DFT results

Crystal  Space group  System  Theory  Remark  Result
BeZn3Te4  P-43m  Sb_Te, substitution level 1/16  HSE  doubtful: it includes the strain energy of another functional's geometry  substitution energy 2.0 eV
YSc2Te4(001)  C2/m  d_slab = 12.8 Å  HSE03  -  calculated band gap 0.0 eV
FeCo3Ga2  P-3m1  -  GGA-PBEsol  -  C13 118.5 GPa; C33 388.0 GPa; C44 76.66 GPa; max. atomic spin moment ms 2.744 Bohr magnetons; νH 0.315
Sr2Ag(101)  I4/mcm  d_slab = 7.9 Å  HSE  -  mean density of states in a window of roughly ±0.2 eV centred on EF 0.596 states/eV per atom
Ba2InPbP  -  (010) slab, thickness t ≈ 10 Å (ordered-cell indices)  HSEsol  -  calculated band gap 0.4 eV
OsAlO4  P21/c  -  WC  doubtful: it includes the strain energy of another functional's geometry  formation enthalpy -1.9 eV/atom
Sc4Ge3  I-43d  In_Ge, substitution level 1/12  r²SCAN  -  substitution energy 1.6 eV
Pt4S3Se5  -  Bi_Pt (site 4 of 4) in a sheet, Bi doping level: 25%  HSE  doubtful: a missing or small moment may come from starting with too little spin, or none  calculated largest eigenvalue gap in the neighborhood of the Fermi level 0.945 eV; calculated ε(lowest unoccupied) − ε(highest occupied) 0.000 eV; net magnetic moment of the simulation cell (spin only) 0.000 Bohr magnetons; max. atomic spin moment ms 0.000 Bohr magnetons
MgLa2Co2  P4/mbm  -  r²SCAN  -  mean density of states in a window of roughly ±0.4 eV centred on EF 1.165 states/eV per atom
MgAu2F8  C2/m  2D slab, 2 monolayers  HSE06+D3  -  calculated Eg^dir 4.068 eV
Ba4Mg5La  P4/mmm  -  r²SCAN  -  lattice parameter a 4.280 Å; lattice constant c 21.64 Å; density 3.392 g/cm³; average nearest-neighbor distance 3.679 Å; separation of the closest pair of atoms 3.455 Å
ScRhSi3  Cmmm  -  PET-OMAD-S (machine-learned potential)  -  lowest zone-center optical phonon frequency (negative if imaginary) 62.68 1/cm
L12 PtNi3  -  Au_Ni, substitution level 1/24  GGA-PBEsol  -  substitution energy 0.7 eV
V5Ni  Cmmm  -  HSE  -  mean density of states in a window of roughly ±0.2 eV centred on EF 0.788 states/eV per atom
hexagonal PdTe  -  Bi_Pd, Bi doping level: 4.17%  GGA-PBEsol  doubtful  mean density of states in a window of roughly ±0.4 eV centred on EF 0.477 states/eV per atom
Na3CrO4  I-42m  -  PET-OMat-S (machine-learned potential)  -  C44 24.85 GPa; νH 0.340; longitudinal sound speed in the polycrystalline material 5.280 km/s; transverse elastic wave velocity in the polycrystal 2.599 km/s; elastic Debye temperature θD 350.3 K
Sc3SnO  Pm-3m  C_O, substitution level 1/8  DFT-LDA  -  mean density of states in a window of roughly ±0.4 eV centred on EF 0.832 states/eV per atom
InGaPSb  Pmm2  -  sX-LDA  -  calculated band gap 0.2 eV
BaZn2Sb2  P-3m1  (11-20) surface, 9.1 Å film  MGGAC  -  calculated Eg^dir 1.453 eV
Ti2CSi  P63/mmc  neutral C interstitial, 32-atom cell, from the pure elements  PET-OMat-S (machine-learned potential)  -  defect formation energy 0.9 eV
vacancy-ordered double perovskite Cs2SnBr6(111)  Fm-3m  d_slab = 12.5 Å  GGA-PBEsol  -  electron affinity 4.7 eV
PuIn  P4/mmm  -  r2SCAN+SOC  -  net spin moment 2.8 μB/atom
Pb3Zr2TiO9  Amm2  Sb_Zr, substitution level 1/4  HSE  -  substitution energy 8.1 eV
MnSnS3  P21/m  -  rev-vdW-DF2  -  net spin moment 0.8 μB/atom